When a W interstitial in gallium(III) nitride (charge +3, spin 1/2, about Cs symmetry, nucleus: Ga with 4 N at 1.90 to 1.97 Å, 2.95 Å from the atom with the most spin, mean of 2 alike) is calculated with HSE06 (remark: the isotropic part lacks core polarization), the principal value of A(⁶⁹Ga) closest to zero is 105 MHz, the middle principal value of A(⁶⁹Ga) by magnitude is 106 MHz and the largest-magnitude principal value of the ⁶⁹Ga hyperfine tensor is 118 MHz.
We ran HSE06 on a vacancy on the Ga sublattice next to a N-on-O substitution in monoclinic gallium(III) oxide (charge -1, spin 1/2, on the Ga site with 4 O at a mean 1.84 Å and the O site with 3 Ga at a mean 1.87 Å, about C1 symmetry, nucleus: Ga with 6 O at 1.89 to 2.14 Å, 4.28 Å from the atom with the most spin) (remark: this charge is never the stable one; the isotropic part lacks core polarization) and found that its principal value of A(⁶⁹Ga) closest to zero is 6.24 MHz, its middle principal value of A(⁶⁹Ga) by magnitude is 6.49 MHz and its largest-magnitude principal value of the ⁶⁹Ga hyperfine tensor is 9.50 MHz.